We ran r2SCAN+U on Sr2UPuO6 [P21/c] and found that its plutonium 5f occupation number per atom is 5.3, its occupied Pu 5f band center relative to the valence band maximum is -0.60 eV, its oxygen 2p occupation number per atom is 4.9 and its occupied O 2p band center relative to the valence band maximum is -4.03 eV.

When La2Co2Ge2N [C2/m] is calculated with r²SCAN, the lanthanum 5d occupation number per atom is 2.0, the centroid of the occupied La 5d PDOS (EF = 0) is -2.67 eV, the lanthanum 4f occupation number per atom is 0.2, the centroid of the occupied La 4f PDOS (EF = 0) is -1.94 eV, the cobalt 3d occupation number per atom is 7.7 and the centroid of the occupied Co 3d PDOS (EF = 0) is -2.23 eV.